DFT results

At the PBEsol on HSE06 geometries level, a Ta interstitial in monoclinic hafnium dioxide (charge +2, spin 1/2, about C1 symmetry, nucleus: O with 3 Hf at 2.11 to 2.32 Å and 1 Ta at 2.19 Å, 2.19 Å from the atom with the most spin) (remark: the sign means little, as η is near 1) shows an oxygen-17 quadrupole coupling constant (QCC) of 2.53 MHz. According to LAK ΔSCF on r²SCAN geometries, a Zn atom (neighbours O at 1.91, 1.95 and 2.10 Å; H at 1.61 Å; nearest metal Ga at 2.99 Å; 1.61 Å from the defect) at interstitial H (charge -1; as H on metal; nearest metals Zn at 1.6 Å, In at 2.1 Å, Ga at 2.4 Å, Ga at 3.1 Å and Ga at 3.2 Å) in amorphous In-Ga-Zn-O (In:Ga:Zn = 1:3:2) (remark: not checked against measurements; a learned potential made the glass; usually not the lowest form at this charge; includes a lasting rearrangement of the glass; without the cell's charged background, about 0.2 eV higher per unit of positive charge) has a core-electron binding energy shift ΔCEBE of Zn 2p from the Zn mean in the defect-free film of 0.09 eV. At the r2SCAN level, glide on (101̄0) with slip vector 1/3[1̄21̄0] in GaP (gallium(III) phosphide) (P6₃mc) (cut through the narrow interlayer gap, 1.11 Å wide) (remark: not checked against measurements) shows a γ_us (normal and lateral relaxation) of 1782 mJ/m² and a fractional slip displacement at the energy maximum, with lateral as well as normal relaxation of 0.5. At the PBEsol on rescaled r²SCAN geometries (VASP) level, interstitial Na at the antiphase boundary on (110) in GaAs (F-43m) (after sliding sideways from the ideal structure, charge +1) (remark: not checked against measurements) shows a segregation energy for the most stable site in the planar fault, with negative values meaning binding of -0.010 eV and a minimum segregation energy among sites near the fault, negative if attractive of -0.084 eV. According to r²SCAN on rescaled PBEsol geometries, a free-standing wire, 0.45 nm across and running along [100], of CoAl (cobalt monoaluminide) (Pm3̄m) (4 atoms/cell, cell formula Al₂Co₂) (remark: this method missed its lab check on elements' work functions) has an electron work function of 4.17 eV. At the LC-ωPBE-D3(BJ)/SMD//B3LYP-D4 with no outer waters level, Cd(H₂O)₇²⁺ + Cl⁻ = CdCl(H₂O)₅⁺ + 2 H₂O (aqueous) (remark: the same calculation in ωB97M-V/SMD missed its lab check; the method's mean absolute error on like measurements is 8.8 log units) shows a log₁₀ K_bind (25 °C) of 12.4. At the LAK + Boltzmann transport with a constant mean free path level, Li4Ba3Sn8 (C2/m) (r2SCAN structure, axes b < c < a) (remark: the same calculation in r2SCAN missed its lab check; so anisotropic that a polycrystal's value can lie far from the mean) shows an apparent carrier concentration from the magnitude of the mean Hall coefficient at 295 K of 0.159 ×10²² cm⁻³ and a Hall mobility at 295 K divided by the mean free path in nm of 4.57 cm²/(V s). According to PW6B95-D3(BJ)//ωB97X-D3(BJ), the oxidative addition IrCl(CO)₃(g) + NH₃(g) → IrH(NH₂)Cl(CO)₃(g) (remark: the same calculation in ωB97M-V missed its lab check on activation energies) has a singlet TS enthalpy relative to isolated reactants (T = 298 K) of 176.4 kJ mol⁻¹. At the scalar-relativistic PBE0 level, an isolated pair of neutral S and Ba atoms (lowest electronic state found, relative to the separate atoms) (remark: not checked against measurements) shows an E_int at R = 0.25 Å of 9221.6 eV, an E_int at R = 0.3 Å of 6111.0 eV, an E_int at R = 0.35 Å of 4114.9 eV, an E_int at R = 0.4 Å of 2882.6 eV, an E_int at R = 0.45 Å of 2095.5 eV and an E_int at R = 0.5 Å of 1570.8 eV. According to ωB97X-D3(BJ), the reactant complex of the gas-phase reaction Zr(N(CH3)2)4 + Si(OH)(NH2)3 → Zr(OSi(NH2)3)(N(CH3)2)3 + HN(CH3)2 (singlet; second reactant: a molecular model of a silanol on nitride; surface modeled: silicon nitride) has a scissile Zr–N bond distance of 2.09 Å, a Mayer bond order of the Zr–N bond broken in the reaction of 0.78, a scissile H–O bond distance of 0.99 Å, a Mayer bond order of the H–O bond broken in the reaction of 0.88, a d(Zr–O) for the bond formed by the reaction of 3.85 Å and a Mayer bond order for the zirconium–oxygen bond established in the course of the reaction of 0.00. At the rev-vdW-DF2//r²SCAN+rVV10 level, HfCl4 adsorbed on a full inhibitor layer of methanesulfonic acid (bound by MeSO3H + OH* → CH3SO3* + H2O; 3.4 per nm²), less one molecule per cell, on amorphous SiO₂ with 4.1 OH per 100 Å² of surface (simulation cell cross-section 1.45 nm²) (remark: not checked against measurements; one patch of a glass that a learned potential made; the slab has a lower form) shows a molecular adsorption energy (negative if bound) of -0.89 eV. At the ωB97M-V//PBE0-D3(BJ) in PySCF level, the gas-phase reaction Al(MeCp)(CH3)2 → Al(MeCp) + C2H6 (remark: not checked against measurements) shows a molar enthalpy of reaction at 298 K of 51.5 kJ mol⁻¹. At the r²SCAN+rVV10 level, ZrCp(NMe2)3 adsorbed on Si(100)-(2×1), with one OH and one H on each dimer, and every OH on the same side of the row (undissociated, 0.85 molecules/nm²) (remark: not checked against measurements; at best metastable, as a reacted form is lower in r2SCAN+rVV10) shows an adsorption energy, negative when adsorption is favourable of -1.04 eV. At the HSE06 level, the Zn–Zn complex (Zn_Ga–Zn_Ga) in InGaZnO₄ (indium gallium zinc oxide) (P2/m) (Ga and Zn ordered in rows, charge 0, spin 1, about C2h symmetry, nucleus: Zn with 4 O at 1.93 to 2.01 Å, part of the defect, 2.01 Å from the atom with the most spin, mean of 2 alike) (remark: the isotropic part lacks core polarization) shows a ⁶⁷Zn HFC tensor eigenvalue of least magnitude of -16.4 MHz, a middle ⁶⁷Zn A-tensor principal value (ordered by magnitude) of -22.2 MHz and a ⁶⁷Zn HFC tensor eigenvalue of greatest magnitude of -22.3 MHz. At the optB88-vdW//rev-vdW-DF2 level, H atom transfer from adsorbed HN(CH₃)₂ to the Si-terminated CoSi₂(111) surface, leaving N(CH₃)₂* (remark: the same calculation in rev-vdW-DF2 missed its lab check) shows a forward barrier E_a,fwd, referenced to the adsorbed reactant of 0.96 eV and a transition-state energy referenced to the vapor-phase reactant of -0.29 eV. At the CCSD(T)//ωB97X-D3(BJ) level, the gas-phase dissociative electron attachment e⁻ + SiMe2(OH) → SiMe2 + OH⁻ (remark: not checked against measurements) shows a 0 K thermochemical threshold energy of 2.51 eV. At the scalar-relativistic r²SCAN level, a two-atom system of uncharged As and Tl in free space (putative electronic ground state) shows a HOMO energy at 0.8 Å of -3.06 eV, a HOMO energy at 0.9 Å of -5.56 eV, a HOMO energy at 1 Å of -7.20 eV, a HOMO energy at 1.1 Å of -6.85 eV, a HOMO energy at 1.2 Å of -6.58 eV and a HOMO energy at 1.3 Å of -6.37 eV. At the r²SCAN-D4//PBE0-D3(BJ) level, the gas-phase reaction Al(CH3)2Br → Al(CH2)Br + CH4 (remark: not checked against measurements) shows a molar enthalpy of reaction at 298 K of 285.2 kJ mol⁻¹. According to r²SCAN+rVV10, the reaction MoCp2H2 → MoH(C5H5)2* + H* (MoCp2H2 = bis(cyclopentadienyl)dihydridomolybdenum) at a full inhibitor layer of aniline (bound by aniline → C6H6N* + ½ H2; 2.0 per nm²), less one molecule per cell, on bare tungsten(110) (simulation cell cross-section 1.48 nm²) (remark: not checked against measurements; an unconfirmed saddle) has an apparent activation energy relative to the separated reactants of -4.64 eV, an activation energy E_a referenced to the adsorbed state of 0.08 eV and a transition-state energy difference between the inhibited and uninhibited surfaces (inhibited − uninhibited, each at its best site) of 0.42 eV. At the PBE0-D3(BJ)//ωB97X-D3(BJ) level, the gas-phase protolysis Co(tmeda)Cl2 + HI → Co(tmeda)ClI + HCl (tmeda: tetramethylethylenediamine) (remark: the same calculation in ωB97M-V missed its lab check on transition metals' reaction enthalpies) shows an enthalpy change from reactants to products at 298 K of -18.1 kJ mol⁻¹. According to PBEsol, the step along [-12-10] (that of faces tilted towards (0001)) on the (10-11) surface of Ru (P63/mmc) (unreconstructed, terrace ending in a close pair of planes, one layer high, from the vicinal (30-34) surface with terraces 15.6 Å wide, second lowest-energy edge termination in PBEsol, whose least coordinated atom is Ru with 7 neighbours, mean over the Ru atoms with 9 neighbours within 3.15 Å) has an outward displacement from the bulk position normal to the vicinal surface of -0.04 Å, an average change from bulk in the lengths of bonds to neighboring atoms of -0.9 % and a centre of gravity of the occupied d states referenced to the Fermi energy of -2.69 eV. According to RPBE on r²SCAN+rVV10 geometries, one Cu atom on free-standing monolayer 1T-PtSe2 with one Pt vacancy (remark: the same calculation in r2SCAN+rVV10 missed its lab check; a much deeper state that heals the lattice may be missing; a lower state that displaces an atom of the sheet isn't counted) has an E_b at the lowest-energy site, relative to the free atom (positive = bound) of 2.34 eV and an energy relative to an adatom on the pristine sheet at its deepest site of -1.14 eV. At the r2SCAN level, a F interstitial in hafnon (hafnium orthosilicate) shows a d_NN(F–Si) at q = +1 of 1.63 Å and a d_NN(F–O) at q = 0 of 1.90 Å. According to r²SCAN+rVV10, HF adsorbed on the clean β-Si₃N₄(101̄0) surface (coverage 0.76 per nm², reacted: split into F (on Si) and H (on N), 1 F-H bond opened) (remark: not checked against measurements; other products may be lower) has a reaction energy for chemisorption from the gas, with reaction at the surface (negative = exothermic) of -4.78 eV. According to rev-vdW-DF2, SiHF₂* → SiHF* + F* on Co/Si-terminated CoSi(100) (remark: this method missed its lab check) has a forward barrier E_a,fwd, referenced to the adsorbed reactant of 0.68 eV. According to ωB97M(2)//PBE0-D3(BJ), the gas-phase reaction Ru(EtCp)(dmpd) + H2 → Ru(EtCp)H + Hdmpd (dmpd: 2,4-dimethylpentadienyl) (remark: not checked against measurements; the saddle lies below the separated products; oxidative addition wasn't searched) has an enthalpy of activation at 298 K (one step, relative to separated reactants) of 200.0 kJ mol⁻¹. According to harmonic transition-state theory on optB88-vdW//rev-vdW-DF2, the loss of one H atom from adsorbed CH₃N(CH₂)NH₂ to the Cu(111) surface, leaving CH₂N(CH₂)NH₂* and H* (remark: the same calculation in rev-vdW-DF2 missed its lab check on barriers) has a log10(k_f/s⁻¹) at 200 °C of 5.4, a log10(k_f/s⁻¹) at 300 °C of 7.0, a log10(k_f/s⁻¹) at 400 °C of 8.2 and a log10 of the reverse rate constant in s⁻¹ at 300 °C, per site at unit coverages of 10.5. According to RPBE//r²SCAN+rVV10, the ligand transfer F* + HCl → Cl* + HF, which hands Cl to a top Al atom (originally bonded to 5 F) on (112̄0) surface of α-AlF₃ (1.39 nm^2 surface supercell) (remark: r2SCAN+rVV10 missed its lab check on barriers; a lower path may exist) has an activation energy E_a, referenced to the adsorbed state of 0.47 eV, an E_TS relative to the separated reactants of 0.22 eV, a reverse barrier height referenced to the adsorbed products of 0.50 eV and an effective activation energy E_a,eff (largest uphill climb from any state to a later one, desorption included) of 0.66 eV. At the scalar-relativistic MP2 level, a two-atom system of uncharged Sc and Mn in free space (lowest electronic state found, head-on collision, vs. center-of-mass energy) (remark: not checked against measurements) shows a turning-point distance for a collision energy of 100 eV of 0.882 Å, a turning-point distance for a collision energy of 300 eV of 0.690 Å, a turning-point distance for a collision energy of 1000 eV of 0.4998 Å and a turning-point distance for a collision energy of 3000 eV of 0.334 Å. According to r²SCAN+rVV10, the reaction O(g) → O(surface) on 4H-SiC(0001), with one H on each top Si atom, after adsorbing 12.2 O per nm² (0.98 nm^2 surface supercell) (remark: this method missed its lab check on metals; a rebuilt layer, which a real surface needn't reach; on the hexagonally stacked one of this polytype's two terraces) has a mean reaction energy between zero coverage and this coverage of -7.34 eV. At the ωB97M-V/C-PCM//B3LYP-D4 level, the cleavage of the Si–N bond of the silicon nitride cluster model Si(NH₂)₂F-NHSiH₃ by NH₃ in aqueous solution (1 M etchant, 3 more waters treated explicitly, associative channel) (remark: this method missed its lab check; in ωB97M-V/SMD it lies below a neighboring minimum, so is no barrier from that side) shows a Gibbs free energy change at 25 °C from the separated reactants to transition state 4 (H-transfer step) of 80.7 kJ mol⁻¹. At the r2SCAN level, rock salt Al0.67Sc0.33N with Y on 12.5% of the cation sites (stress-free, one quasi-random Al26Sc16Y6N48 cell) (remark: not checked against measurements) shows an a-axis lattice constant of 4.362 Å.